[Ni(C₂H₃O₂)₃(H₂O)₃]- in aqueous media, octahedral, triplet, ligand bound by 3 carboxyl O; ligand, in any protonation state: acetate by B3LYP-D4/C-PCM with no outer waters => bond length from Ni to the ligand's carboxyl O 2.074 Å, shortest bond length from Ni to water 2.112 Å, longest bond length from Ni to water 2.117 Å